Relaxed structures from a DFT study of S substituting for Si at the coincidence interface of C54 TiSi2(001) with N-terminated TiN(111)

They can include metastable forms and reference structures, such as a clean host or a free molecule. Learned potentials proposed many of the starting structures, and made any amorphous part.

A periodic cell (N76Si80Ti97), relaxed in r2SCAN with the first 59 atoms held:
253
Lattice="11.873 4.1324 0 2.3153 12.3972 0 0.3063 0.0938 21.0042" pbc="T T T"
Ti 1.578 0.713 17.341
Ti 7.681 5.336 17.333
Ti 9.275 7.725 17.336
Ti 6.421 7.929 17.324
Ti 3.5 8.15 17.324
Ti 5.175 10.5 17.3
Ti 6.746 12.921 17.267
Ti 6.043 2.951 17.36
Ti 3.167 3.127 17.389
Ti 10.599 5.1 17.385
Ti 4.798 5.538 17.368
Ti 1.856 5.755 17.435
Ti 12.162 7.48 17.368
Ti 10.864 10.109 17.398
Ti 7.993 10.312 17.367
Ti 2.295 10.737 17.427
Ti 12.488 12.507 17.434
Ti 9.603 12.75 17.401
Ti 11.27 15.127 17.386
N 4.554 2.164 18.408
N 10.671 6.753 18.432
N 7.794 7.007 18.414
N 2.052 7.411 18.446
N 1.678 2.338 18.463
N 6.182 4.607 18.523
N 6.521 9.55 18.486
N 5.36 12.186 18.52
N 9.073 4.479 18.644
N 9.327 9.389 18.632
N 3.772 9.729 18.599
N 10.901 11.841 18.568
N 8.017 12.063 18.587
N 9.78 14.42 18.577
N 14.333 16.489 18.624
N 12.162 9.112 18.674
N 12.675 14.261 18.685
N 3.288 4.793 19.037
N 4.884 7.175 19.005
Ti 4.228 11.303 19.947
Si 6.691 12.444 19.869
Si 4.202 8.616 19.964
Ti 9.151 11.1 19.983
Si 9.044 5.598 20.117
Ti 6.818 7.095 20.14
Ti 11.35 15.359 20.13
Si 1.913 1.937 20.195
Ti 4.386 2.995 20.168
Si 6.701 4.378 20.225
Si 4.327 5.831 20.167
Ti 11.506 7.205 20.189
Si 9.211 8.439 20.199
Si 6.61 9.917 20.213
Si 9.079 14.273 20.209
Si 11.72 4.642 20.271
Ti 1.909 7.104 20.342
Si 11.635 9.757 20.302
Si 11.436 12.152 20.262
Si 13.279 13.705 20.264
Si 2.072 4.324 20.4
Ti 2.783 9.043 1.194
Ti 7.583 9.046 1.247
Si 7.549 11.799 1.228
Ti 5.233 13.223 1.179
Ti 9.967 4.916 1.28
Ti 5.222 4.964 1.296
Si 7.675 6.318 1.348
Si 5.188 7.686 1.289
Si 9.973 10.42 1.35
Si 5.204 10.556 1.265
Si 2.749 11.765 1.262
Ti 9.926 13.174 1.278
Si 0.548 2.239 1.407
Si 5.261 2.212 1.393
Si 7.541 3.506 1.371
Si 2.884 3.569 1.396
Si 2.92 6.31 1.364
Si 9.937 7.627 1.38
Si 12.338 14.644 1.35
Ti 12.389 9.069 1.46
Si 12.27 11.749 1.513
Ti 0.503 0.777 3.444
Si 2.887 2.172 3.426
Si 5.26 6.358 3.445
Si 7.644 7.638 3.415
Si 2.795 7.679 3.445
Ti 5.207 9.09 3.368
Si 2.856 10.479 3.379
Si 7.61 10.463 3.384
Si 5.167 11.812 3.393
Si 5.197 3.527 3.479
Si 9.899 3.538 3.492
Ti 7.596 4.917 3.502
Ti 2.854 4.953 3.511
Si 10.004 6.313 3.475
Si 12.32 7.631 3.522
Ti 10.008 9.034 3.487
Si 9.948 11.771 3.49
Ti 7.553 13.179 3.474
Ti 12.327 13.216 3.533
Si 9.963 14.578 3.507
Si 12.412 10.48 3.589
Si 6.424 8.274 5.399
Si 11.076 5.418 5.526
Si 3.946 9.794 5.463
Si 8.804 9.817 5.478
Si 4.129 12.554 5.526
Si 3.962 1.545 5.597
Ti 1.604 2.809 5.637
Si 4.007 4.135 5.594
Si 6.301 5.54 5.593
Ti 4.064 7.089 5.616
Si 11.21 8.404 5.649
Si 1.822 8.505 5.635
Ti 6.395 11.05 5.583
Si 8.75 12.506 5.611
Ti 13.502 15.212 5.609
Ti 6.377 2.849 5.714
Si 8.8 4.247 5.66
Si 1.627 5.464 5.663
Ti 8.792 6.988 5.66
Si 11.094 13.814 5.697
Ti 11.173 11.034 5.757
Si 7.697 8.954 7.332
Si 5.157 9.142 7.434
Si 11.051 6.794 7.495
Si 13.237 11.243 7.577
Ti 3.918 11.261 7.633
Si 11.15 4.099 7.721
Ti 6.344 6.97 7.683
Ti 8.893 11.03 7.699
Si 11.095 12.477 7.841
Si 8.947 13.704 7.782
Ti 11.116 15.226 7.833
Si 1.84 4.061 7.857
Si 4.348 4.149 7.943
Si 6.736 4.406 7.863
Si 8.755 5.64 7.9
Si 13.514 13.96 7.904
Si 4.283 1.667 8.025
Si 11.191 9.534 7.996
Si 6.361 11.713 8.043
Si 1.673 1.568 8.078
Si 3.756 6.595 8.067
Si 8.086 7.195 9.542
Si 9.359 9.197 9.502
Si 3.646 9.672 9.516
Si 5.581 8.242 9.801
Ti 3.165 3.085 9.945
Ti 10.512 5.117 9.943
Ti 1.885 5.806 9.891
Ti 12.153 7.55 9.944
Si 7.472 10.797 9.877
Ti 6.042 2.92 9.952
Ti 4.947 5.54 9.987
Si 3.902 12.217 9.95
Ti 12.531 12.596 9.984
Ti 9.671 12.655 10.002
Si 11.316 15.155 10.276
N 6.56 9.543 10.816
N 12.025 4.197 11.033
N 3.323 4.859 11.039
N 4.565 2.228 11.139
N 10.711 6.751 11.099
N 1.989 7.445 11.109
N 12.317 9.161 11.135
N 11.034 11.826 11.15
N 8.112 11.915 11.107
N 9.819 14.411 11.132
N 1.672 2.495 11.169
N 9.122 4.298 11.196
N 6.21 4.562 11.162
N 7.839 6.966 11.244
N 4.994 7.242 11.168
N 9.437 9.388 11.241
N 5.142 12.22 11.19
N 12.554 14.214 11.202
N 3.59 9.824 11.273
Ti 3.066 1.506 12.297
Ti 9.251 6.037 12.322
Ti 3.364 6.524 12.292
Ti 10.834 8.416 12.315
Ti 2.12 9.062 12.346
Ti 12.338 10.815 12.323
Ti 6.576 11.319 12.339
Ti 8.201 13.661 12.316
Ti 7.529 3.685 12.398
Ti 4.65 3.922 12.396
Ti 1.853 4.141 12.383
Ti 12.13 5.849 12.364
Ti 6.342 6.223 12.371
Ti 7.922 8.651 12.357
Ti 4.997 8.879 12.409
Ti 9.563 11.04 12.379
Ti 3.715 11.482 12.447
Ti 11.098 13.434 12.491
Ti 12.832 15.81 12.452
N 1.571 0.771 13.641
N 6.053 2.936 13.612
N 3.173 3.159 13.634
N 10.596 5.108 13.616
N 7.71 5.316 13.627
N 4.786 5.557 13.618
N 1.911 5.786 13.624
N 12.193 7.521 13.616
N 9.303 7.709 13.6
N 6.416 7.927 13.595
N 3.514 8.144 13.611
N 10.902 10.096 13.641
N 8.006 10.32 13.578
N 5.14 10.536 13.61
N 12.503 12.487 13.648
N 9.605 12.719 13.634
N 6.735 12.945 13.592
N 2.257 10.725 13.672
N 11.274 15.117 13.668
Ti 4.561 2.227 14.841
Ti 7.773 6.978 14.845
Ti 4.92 7.194 14.84
Ti 8.145 11.967 14.828
Ti 5.245 12.194 14.831
Ti 1.678 2.442 14.877
Ti 11.928 4.162 14.92
Ti 9.079 4.379 14.874
Ti 6.18 4.593 14.917
Ti 3.305 4.832 14.902
Ti 10.675 6.766 14.868
Ti 2.027 7.407 14.914
Ti 12.286 9.172 14.886
Ti 9.4 9.391 14.852
Ti 6.517 9.589 14.857
Ti 3.636 9.824 14.869
Ti 11.012 11.777 14.938
Ti 12.651 14.163 14.915
Ti 9.767 14.388 14.883
N 3.06 1.492 16.08
N 7.575 3.65 16.122
N 4.666 3.88 16.126
N 1.798 4.103 16.137
N 12.069 5.825 16.116
N 9.187 6.046 16.117
N 6.272 6.253 16.114
N 3.401 6.473 16.147
N 10.785 8.458 16.111
N 7.893 8.652 16.08
N 5.023 8.845 16.076
N 9.498 11.055 16.146
N 6.643 11.253 16.051
N 3.769 11.463 16.128
N 8.258 13.671 16.081
N 2.134 9.078 16.154
N 12.394 10.832 16.167
N 11.129 13.452 16.157
N 12.773 15.821 16.157

A periodic cell (N76SSi79Ti97), relaxed in r2SCAN with the first 59 atoms held:
253
Lattice="11.873 4.1324 0 2.3153 12.3972 0 0.3063 0.0938 21.0042" pbc="T T T"
Ti 1.578 0.713 17.341
Ti 7.681 5.336 17.333
Ti 9.275 7.725 17.336
Ti 6.421 7.929 17.324
Ti 3.5 8.15 17.324
Ti 5.175 10.5 17.3
Ti 6.746 12.921 17.267
Ti 6.043 2.951 17.36
Ti 3.167 3.127 17.389
Ti 10.599 5.1 17.385
Ti 4.798 5.538 17.368
Ti 1.856 5.755 17.435
Ti 12.162 7.48 17.368
Ti 10.864 10.109 17.398
Ti 7.993 10.312 17.367
Ti 2.295 10.737 17.427
Ti 12.488 12.507 17.434
Ti 9.603 12.75 17.401
Ti 11.27 15.127 17.386
N 4.554 2.164 18.408
N 10.671 6.753 18.432
N 7.794 7.007 18.414
N 2.052 7.411 18.446
N 1.678 2.338 18.463
N 6.182 4.607 18.523
N 6.521 9.55 18.486
N 5.36 12.186 18.52
N 9.073 4.479 18.644
N 9.327 9.389 18.632
N 3.772 9.729 18.599
N 10.901 11.841 18.568
N 8.017 12.063 18.587
N 9.78 14.42 18.577
N 14.333 16.489 18.624
N 12.162 9.112 18.674
N 12.675 14.261 18.685
N 3.288 4.793 19.037
N 4.884 7.175 19.005
Ti 4.228 11.303 19.947
Si 6.691 12.444 19.869
Si 4.202 8.616 19.964
Ti 9.151 11.1 19.983
Si 9.044 5.598 20.117
Ti 6.818 7.095 20.14
Ti 11.35 15.359 20.13
Si 1.913 1.937 20.195
Ti 4.386 2.995 20.168
Si 6.701 4.378 20.225
Si 4.327 5.831 20.167
Ti 11.506 7.205 20.189
Si 9.211 8.439 20.199
Si 6.61 9.917 20.213
Si 9.079 14.273 20.209
Si 11.72 4.642 20.271
Ti 1.909 7.104 20.342
Si 11.635 9.757 20.302
Si 11.436 12.152 20.262
Si 13.279 13.705 20.264
Si 2.072 4.324 20.4
Ti 2.792 9.063 1.201
Ti 7.588 9.061 1.248
Si 7.555 11.821 1.222
Ti 5.237 13.248 1.178
Ti 9.979 4.94 1.284
Ti 5.226 4.983 1.306
Si 5.196 7.704 1.299
Si 9.974 10.439 1.339
Si 5.208 10.571 1.266
Si 2.756 11.773 1.277
Ti 9.94 13.199 1.273
Si 12.35 14.677 1.333
Si 5.274 2.243 1.403
Si 0.556 2.266 1.417
Si 7.548 3.542 1.371
Si 2.884 3.582 1.402
Si 2.924 6.319 1.357
Si 7.68 6.349 1.363
Si 9.943 7.65 1.377
Ti 12.396 9.087 1.458
Si 12.284 11.763 1.502
Ti 0.503 0.795 3.448
Si 2.818 7.697 3.429
Si 7.593 7.671 3.448
Ti 5.218 9.11 3.387
Si 2.875 10.482 3.432
Si 7.634 10.489 3.357
Si 5.157 11.853 3.365
Si 2.902 2.2 3.458
Si 5.173 3.555 3.504
Si 9.915 3.553 3.489
Ti 7.602 4.946 3.516
Ti 2.848 4.97 3.511
Si 10.002 6.339 3.472
Si 5.266 6.385 3.47
Si 12.306 7.678 3.545
Ti 9.993 9.072 3.477
Si 9.96 11.798 3.486
Ti 7.556 13.206 3.477
Ti 12.31 13.254 3.486
Si 9.963 14.62 3.497
Si 12.394 10.505 3.57
Si 11.095 5.55 5.505
Si 6.451 8.419 5.508
Si 1.816 8.59 5.496
Si 4.034 9.796 5.53
Si 8.771 9.812 5.528
Ti 6.431 11.205 5.481
Si 4.115 12.531 5.533
Ti 1.618 2.826 5.639
Si 8.83 4.265 5.64
Si 1.561 5.477 5.626
Si 6.317 5.578 5.627
Si 11.18 8.53 5.65
Si 8.824 12.561 5.603
Si 3.955 1.505 5.651
Ti 6.373 2.884 5.709
Si 4.011 4.267 5.673
Ti 8.81 7.002 5.658
Ti 4.019 7.061 5.653
Ti 11.185 11.124 5.731
Si 11.122 13.892 5.666
Ti 13.511 15.308 5.675
Si 11.117 6.943 7.432
Si 1.787 7.171 7.428
Si 6.324 9.78 7.523
Si 8.427 8.561 7.597
Ti 6.375 7.05 7.702
Ti 8.748 11.076 7.712
Ti 3.95 11.202 7.67
Si 4.651 2.981 7.797
Si 3.805 5.706 7.79
Si 4.284 8.565 7.845
Si 11.049 12.608 7.788
Si 8.835 13.777 7.826
Ti 11.195 15.275 7.841
Si 2.365 1.546 7.871
Si 1.741 4.004 7.869
Si 6.619 4.419 7.89
Si 8.707 5.572 7.862
Si 6.388 12.163 7.906
Si 13.504 13.807 7.85
S 13.553 16.274 7.917
Si 11.465 10.255 8.314
Si 9.621 9.311 9.502
Si 8.096 7.068 9.56
Si 3.283 9.712 9.601
Ti 1.885 5.785 9.822
Si 5.739 8.218 9.842
Si 7.411 10.862 9.834
Ti 10.488 5.076 9.918
Si 3.938 12.267 9.949
Ti 12.563 12.531 9.918
Ti 6.1 2.907 10.011
Ti 3.185 3.079 9.952
Ti 4.986 5.542 9.999
Ti 12.107 7.566 9.951
Ti 9.671 12.626 9.994
Si 11.315 15.117 10.294
N 6.542 9.562 10.771
N 12.029 4.188 11.006
N 3.348 4.837 11.018
N 4.578 2.213 11.115
N 1.671 2.474 11.124
N 10.697 6.716 11.097
N 5.004 7.24 11.123
N 2.007 7.413 11.096
N 12.329 9.136 11.127
N 8.1 11.908 11.11
N 9.129 4.281 11.192
N 6.228 4.569 11.166
N 7.851 6.976 11.248
N 9.408 9.375 11.225
N 11.024 11.813 11.18
N 5.156 12.203 11.188
N 12.548 14.186 11.214
N 9.839 14.382 11.151
N 3.611 9.791 11.295
Ti 3.075 1.505 12.298
Ti 12.137 5.847 12.34
Ti 9.262 6.02 12.332
Ti 3.363 6.507 12.265
Ti 10.829 8.395 12.32
Ti 12.342 10.796 12.303
Ti 6.573 11.312 12.344
Ti 8.203 13.649 12.327
Ti 7.535 3.68 12.413
Ti 4.671 3.91 12.398
Ti 1.873 4.133 12.355
Ti 6.343 6.215 12.393
Ti 7.931 8.647 12.362
Ti 4.988 8.858 12.411
Ti 2.096 9.036 12.354
Ti 9.547 11.025 12.379
Ti 3.716 11.471 12.437
Ti 11.099 13.412 12.487
Ti 12.835 15.796 12.456
N 1.571 0.762 13.631
N 6.057 2.924 13.617
N 3.176 3.151 13.623
N 10.604 5.098 13.613
N 7.714 5.309 13.634
N 4.787 5.552 13.612
N 1.912 5.774 13.614
N 12.199 7.51 13.604
N 9.303 7.704 13.599
N 6.413 7.923 13.599
N 3.512 8.128 13.608
N 10.903 10.085 13.634
N 8.005 10.313 13.58
N 5.135 10.526 13.609
N 12.503 12.471 13.648
N 9.607 12.705 13.637
N 6.735 12.934 13.596
N 2.26 10.711 13.668
N 11.278 15.106 13.672
Ti 4.558 2.22 14.839
Ti 7.774 6.975 14.841
Ti 4.919 7.185 14.844
Ti 8.143 11.958 14.831
Ti 5.242 12.189 14.832
Ti 1.673 2.434 14.873
Ti 11.928 4.153 14.916
Ti 9.08 4.372 14.88
Ti 6.178 4.586 14.917
Ti 3.306 4.823 14.891
Ti 10.672 6.756 14.867
Ti 2.03 7.396 14.913
Ti 12.286 9.159 14.88
Ti 9.4 9.385 14.857
Ti 6.521 9.583 14.855
Ti 3.635 9.818 14.869
Ti 11.018 11.767 14.935
Ti 12.655 14.156 14.917
Ti 9.767 14.383 14.889
N 3.059 1.489 16.077
N 7.575 3.647 16.124
N 4.665 3.877 16.125
N 1.798 4.099 16.133
N 12.068 5.82 16.113
N 9.187 6.044 16.119
N 6.274 6.249 16.114
N 3.402 6.465 16.147
N 10.787 8.453 16.108
N 7.893 8.649 16.08
N 5.023 8.841 16.076
N 9.498 11.053 16.146
N 6.641 11.249 16.051
N 3.769 11.46 16.127
N 8.257 13.668 16.081
N 2.135 9.071 16.154
N 12.396 10.824 16.166
N 11.13 13.447 16.158
N 12.772 15.818 16.156

A periodic cell (N76SSi79Ti97), relaxed in r2SCAN with the first 59 atoms held:
253
Lattice="11.873 4.1324 0 2.3153 12.3972 0 0.3063 0.0938 21.0042" pbc="T T T"
Ti 1.578 0.713 17.341
Ti 7.681 5.336 17.333
Ti 9.275 7.725 17.336
Ti 6.421 7.929 17.324
Ti 3.5 8.15 17.324
Ti 5.175 10.5 17.3
Ti 6.746 12.921 17.267
Ti 6.043 2.951 17.36
Ti 3.167 3.127 17.389
Ti 10.599 5.1 17.385
Ti 4.798 5.538 17.368
Ti 1.856 5.755 17.435
Ti 12.162 7.48 17.368
Ti 10.864 10.109 17.398
Ti 7.993 10.312 17.367
Ti 2.295 10.737 17.427
Ti 12.488 12.507 17.434
Ti 9.603 12.75 17.401
Ti 11.27 15.127 17.386
N 4.554 2.164 18.408
N 10.671 6.753 18.432
N 7.794 7.007 18.414
N 2.052 7.411 18.446
N 1.678 2.338 18.463
N 6.182 4.607 18.523
N 6.521 9.55 18.486
N 5.36 12.186 18.52
N 9.073 4.479 18.644
N 9.327 9.389 18.632
N 3.772 9.729 18.599
N 10.901 11.841 18.568
N 8.017 12.063 18.587
N 9.78 14.42 18.577
N 14.333 16.489 18.624
N 12.162 9.112 18.674
N 12.675 14.261 18.685
N 3.288 4.793 19.037
N 4.884 7.175 19.005
Ti 4.228 11.303 19.947
Si 6.691 12.444 19.869
Si 4.202 8.616 19.964
Ti 9.151 11.1 19.983
Si 9.044 5.598 20.117
Ti 6.818 7.095 20.14
Ti 11.35 15.359 20.13
Si 1.913 1.937 20.195
Ti 4.386 2.995 20.168
Si 6.701 4.378 20.225
Si 4.327 5.831 20.167
Ti 11.506 7.205 20.189
Si 9.211 8.439 20.199
Si 6.61 9.917 20.213
Si 9.079 14.273 20.209
Si 11.72 4.642 20.271
Ti 1.909 7.104 20.342
Si 11.635 9.757 20.302
Si 11.436 12.152 20.262
Si 13.279 13.705 20.264
Si 2.072 4.324 20.4
Ti 2.799 9.065 1.195
Ti 7.592 9.058 1.246
Si 7.566 11.817 1.216
Ti 5.25 13.258 1.187
Ti 9.99 4.948 1.289
Ti 5.233 4.983 1.306
Si 5.2 7.709 1.293
Si 5.215 10.584 1.267
Si 2.769 11.789 1.279
Ti 9.949 13.194 1.267
Si 12.354 14.681 1.329
Si 0.575 2.262 1.438
Si 5.282 2.251 1.4
Si 7.556 3.549 1.362
Si 2.885 3.576 1.409
Si 2.928 6.317 1.356
Si 7.695 6.354 1.362
Si 9.953 7.649 1.4
Si 9.98 10.42 1.353
Ti 12.401 9.071 1.477
Si 12.289 11.755 1.493
Si 2.831 7.706 3.416
Ti 5.25 9.114 3.377
Si 2.901 10.486 3.406
Si 7.671 10.483 3.353
Si 5.166 11.874 3.372
Ti 0.522 0.798 3.481
Si 2.916 2.229 3.511
Si 5.191 3.553 3.507
Si 9.94 3.561 3.483
Ti 7.621 4.948 3.505
Ti 2.887 4.972 3.519
Si 10.06 6.342 3.494
Si 5.301 6.393 3.456
Si 7.632 7.673 3.452
Ti 10.049 9.054 3.527
Si 9.984 11.793 3.484
Ti 7.579 13.204 3.455
Ti 12.335 13.248 3.469
Si 9.978 14.617 3.47
Si 12.373 7.644 3.621
Si 12.409 10.502 3.57
Si 6.476 8.422 5.503
Si 1.835 8.605 5.502
Si 4.057 9.788 5.503
Si 8.788 9.803 5.545
Ti 6.449 11.182 5.452
Si 4 1.424 5.6
Si 8.844 4.262 5.63
Si 11.159 5.503 5.6
Si 1.598 5.571 5.583
Si 6.369 5.608 5.62
Ti 4.054 7.1 5.619
Si 4.112 12.569 5.601
Si 8.843 12.558 5.59
Si 11.133 13.904 5.621
Ti 13.551 15.287 5.612
Ti 6.423 2.884 5.672
Si 4.096 4.39 5.696
Ti 8.834 6.99 5.677
Si 11.274 8.48 5.724
Ti 11.195 11.119 5.736
Ti 1.72 2.917 5.854
Si 1.753 7.232 7.424
Si 6.335 9.787 7.513
Si 4.488 2.905 7.609
Si 10.864 6.849 7.56
Si 8.452 8.551 7.629
Ti 4.019 11.126 7.644
Ti 6.393 7.063 7.707
Ti 8.765 11.079 7.717
Si 11.03 12.683 7.741
Si 11.276 4.166 7.753
Si 3.911 5.916 7.783
Si 6.451 12.176 7.836
Si 8.803 13.781 7.8
Si 13.456 14.01 7.849
Ti 11.115 15.274 7.817
Si 6.545 4.415 7.876
Si 8.688 5.509 7.854
Si 4.306 8.568 7.87
Si 2.257 1.229 8.037
S 1.673 4.023 8.192
Si 11.385 10.432 8.36
Si 9.64 9.334 9.507
Si 8.075 7.007 9.565
Si 3.24 9.731 9.588
Ti 1.875 5.807 9.829
Si 7.426 10.846 9.831
Ti 3.124 3.062 9.923
Si 5.757 8.201 9.855
Si 3.88 12.256 9.937
Ti 12.568 12.556 9.897
Ti 6.071 2.903 9.983
Ti 10.457 5.118 9.95
Ti 4.969 5.53 9.991
Ti 12.088 7.581 9.981
Ti 9.67 12.634 9.976
Si 11.316 15.143 10.27
N 6.545 9.557 10.772
N 12.008 4.199 11.017
N 3.328 4.839 11.005
N 4.555 2.204 11.08
N 1.646 2.485 11.136
N 10.675 6.737 11.128
N 4.994 7.235 11.12
N 1.995 7.428 11.087
N 12.316 9.152 11.14
N 8.094 11.913 11.097
N 9.818 14.392 11.131
N 9.104 4.285 11.201
N 6.211 4.562 11.16
N 9.401 9.378 11.223
N 11.016 11.825 11.18
N 5.129 12.192 11.177
N 12.532 14.196 11.2
N 7.837 6.974 11.255
N 3.596 9.793 11.285
Ti 3.062 1.504 12.284
Ti 3.349 6.512 12.259
Ti 10.815 8.408 12.34
Ti 2.086 9.043 12.349
Ti 12.329 10.809 12.301
Ti 6.555 11.317 12.327
Ti 8.185 13.653 12.307
Ti 7.519 3.676 12.401
Ti 4.646 3.907 12.377
Ti 1.864 4.137 12.362
Ti 12.123 5.854 12.352
Ti 9.241 6.022 12.355
Ti 6.328 6.209 12.392
Ti 7.921 8.65 12.36
Ti 4.976 8.862 12.404
Ti 9.536 11.035 12.374
Ti 3.71 11.471 12.439
Ti 11.08 13.427 12.472
Ti 12.821 15.801 12.453
N 1.563 0.763 13.633
N 6.043 2.925 13.609
N 3.167 3.15 13.619
N 10.595 5.099 13.619
N 7.701 5.308 13.636
N 4.777 5.549 13.608
N 1.904 5.78 13.614
N 12.192 7.516 13.612
N 9.293 7.709 13.605
N 6.402 7.923 13.595
N 3.505 8.132 13.604
N 10.895 10.096 13.639
N 7.997 10.317 13.575
N 5.128 10.528 13.604
N 12.492 12.48 13.641
N 9.597 12.711 13.63
N 6.725 12.936 13.586
N 2.251 10.715 13.665
N 11.268 15.109 13.67
Ti 4.55 2.221 14.834
Ti 7.765 6.979 14.841
Ti 4.912 7.186 14.843
Ti 8.136 11.962 14.826
Ti 5.237 12.19 14.829
Ti 1.67 2.436 14.874
Ti 11.921 4.154 14.917
Ti 9.071 4.372 14.88
Ti 6.173 4.585 14.914
Ti 3.302 4.824 14.89
Ti 10.667 6.759 14.871
Ti 2.027 7.399 14.913
Ti 12.282 9.165 14.884
Ti 9.394 9.387 14.86
Ti 6.513 9.586 14.851
Ti 3.628 9.82 14.866
Ti 11.013 11.77 14.931
Ti 12.649 14.157 14.913
Ti 9.76 14.382 14.884
N 6.638 11.25 16.05
N 3.057 1.488 16.076
N 7.571 3.646 16.123
N 4.662 3.876 16.123
N 1.796 4.1 16.133
N 12.065 5.821 16.114
N 9.182 6.044 16.119
N 6.27 6.249 16.112
N 3.399 6.466 16.146
N 10.784 8.455 16.109
N 7.889 8.651 16.08
N 5.019 8.843 16.073
N 9.495 11.056 16.144
N 3.767 11.46 16.126
N 8.253 13.669 16.078
N 2.131 9.073 16.153
N 12.393 10.828 16.165
N 11.125 13.449 16.156
N 12.768 15.819 16.156
